LDA on r2SCAN+rVV10 geometries run on a shorted capacitor of wurtzite Al0.75Y0.25N (0001) between B-ended ZrB2(0001) electrodes, 8 cation planes thick, ordered alloy with zigzag chains of the rarer cation, AlB2-type ZrB2 strained to fit the film, abrupt single-domain model (remark: the same calculation in r2SCAN+rVV10 missed its lab check; the electrode is strained by up to 5.6%; includes any change in the interface's bonding) finished: switching-induced shift of the electron injection barrier (P away from minus toward the electrode) = -0.94 eV